First-principles data

| crystal | space group | theory | remark | In₃AlSb₄–In₃AlAs₄ mixing energy (Amm2 endmembers as reference) [meV per atom] |
|---|---|---|---|---|
| In₃AlSbAs₃ | #38 | r2SCAN | - | 9.916 |
| In₃AlSb₃As | #6 | LAK | doubtful: it includes the strain energy of another functional's geometry | 24.18 |